Calculated properties

compound; space group; system; theory; remark; result; observed
MgCd2SSe2; Immm, orthorhombic; neutral Mg-site vacancy, relative to the pure elements, supercell of 30 atoms; r2SCAN; -; defect formation energy 4.39 eV; -
SrHfO3; Cmcm; Rb substituting for Sr (4-fold site), 1 in 8; HSE06; -; "theoretical widest gap near the Fermi level 5.663 eV; theoretical gap between filled and empty levels 0.000 eV"; undoped SrHfO3 (cubic perovskite, Pm-3m): band gap 6.1 eV
NiSiO3; C2/c; (001) surface, 9.7 Å film; PBEsol; doubtful: the cells may differ in a second way, such as a distortion that only some of them made, so their differences needn't come from the stated change; ionization potential 6.06 eV; -
Ni3Cu5In4; P-3m1; (10-10) surface, 11.1 Å film; r2SCAN; -; surface energy 1.31 J/m²; -